Computed values

According to r2SCAN, GePt₃Si₂ [P2₁/m] has a computed band gap with SOC of 0.00 eV.